| crystal | symmetry | system | measured | functional | remark | result |
|---|---|---|---|---|---|---|
| GeSi2 | Cm | -0.75% biaxial strain in the (001) plane | - | GFN1-xTB (tight binding) | - | volume 22.5 Å³ per atom |
| Sn3Se5S | - | isolated sheet | - | DFT-HSE06 | - | computed min. direct gap 1.908 eV |
| In3AlSb4 | Pmm2 | - | - | r2SCAN+D3(BJ) | - | bulk elastic modulus 49 GPa |
| Sr2MgGe2O7 | P-421m | - | - | DFT-r2SCAN | - | CBM effective mass 0.42 mₑ |
| ordered W0.25Mo0.75Se0.5Te1.5 | P3m1 | uniaxial strain ε = +1.5% along [0001] | - | rVV10 | - | volume 25.5 Å³ per atom |
| W2Mo2SeTe7 | Pm | +2% biaxial strain in the (001) plane | - | PBE+D3(BJ) | - | a-axis length 6.400 Å; b 3.516 Å; unit-cell edge length c 13.12 Å; ρ 8.659 g/cm3; mean nearest-neighbor separation 2.697 Å; minimum distance from Mo to its nearest neighbors 2.542 Å |
| TaNbO5 | P2/m | pressurized to 20 GPa | - | MACE-MPA-0 (machine-learned potential) | - | volume 11.6 Å³ per atom |
| TaAg | P4/nmm | applied [110]–[001] shear of +1.5% | - | DFT-r2SCAN | - | mean nearest-neighbor separation 2.779 Å; minimum distance from Ta to its nearest neighbors 2.774 Å; longest center-to-vertex distance in the Ta coordination polyhedron 3.402 Å |
| LiPt2S3 | R-3m | - | - | DFT-PBEsol | doubtful | mean high-frequency relative permittivity 11.47; n∞ (orientational average) 3.387 |
| GaB4N3P2 | R3m | - | - | DFT-PBEsol | - | a-axis length 2.960 Å; unit-cell edge length c 36.73 Å; ρ 3.877 g/cm3; mean nearest-neighbor separation 1.669 Å |
| SiO2 | P1 | under biaxial strain of +1% in the (001) plane | - | non-SCC DFTB (tight binding) | - | strain energy 0.878 meV/atom; average in-plane stress (σxx + σyy)/2 (tensile > 0) 0.934 GPa |
| TaSF2 | P4/mmm | under biaxial strain of +2% in the (001) plane | - | DFT (LDA) | - | electronic density of states near the Fermi level (within about 0.2 eV) 0.461 states/eV per atom; Fermi-surface average of vF 5.071 10⁵ m/s; average in-plane stress (σxx + σyy)/2 (tensile > 0) 5.695 GPa |
| hexagonal Ag2O | P-3m1 | +2% uniaxial strain along [11-20] | - | PBE+D4 | - | electronic DOS g(EF) 0.662 states/eV per atom; Fermi-surface average of vF 3.697 10⁵ m/s; strain energy 0.753 meV/atom; applied uniaxial stress (σ > 0 for tension) 0.887 GPa |
| La2ScAlO6 | R-3 | - | - | DFT-PBEsol | - | enthalpy of formation -3.53 eV atom⁻¹ |
| CdSb | Pbca | under biaxial strain of -1% in the (010) plane | - | DFT-PBE | doubtful | strain energy 1.455 meV/atom |
| cubic CaZrO3 | - | pressurized to 1.5 GPa | - | DFT-PBEsol | - | computed energy gap 3.31 eV |
| ordered GaTe0.5Se0.5 | R3m | - | - | PBE+D3(BJ) | - | enthalpy of formation -0.41 eV atom⁻¹ |
| ordered W0.75Mo0.25S2 | Imm2 | under biaxial strain of +1.5% in the (010) plane | - | DFT (LDA) | doubtful | CBM effective mass 0.57 mₑ |
| Pd2InSb | P21 | on the lattice of Ni2InSb | - | DFT-PBE | - | electronic density of states near the Fermi level (within about 0.2 eV) 0.277 states/eV per atom |
| Cu2CoPtAl4 | Cmmm | - | - | DFT-r2SCAN | - | ρ 7.842 g/cm3; mean nearest-neighbor separation 2.528 Å; a-axis length 5.914 Å; b 11.71 Å; unit-cell edge length c 2.990 Å; mean bond length between the Cu site and its 14 nearest neighbours 2.737 Å |
| Na4SeSO8 | F222 | uniaxial strain ε = -1.2% along [100] | - | DFT-PBEsol | - | volume 13.3 Å³ per atom |
| V3GeSe8 | - | isolated sheet | - | DFT (LDA) | doubtful | electronic density of states near the Fermi level (within about 0.2 eV) 0.495 states/eV per atom |
| BaPbSn2O6 | I-42m | under biaxial strain of -1.5% in the (001) plane | - | SevenNet-0 (machine-learned potential) | - | volume 14.1 Å³ per atom |
| orthorhombic Ca2Si | - | - | band gap = 0.9 eV (298 K) | DFT-PBEsol | - | computed energy gap 0.15 eV |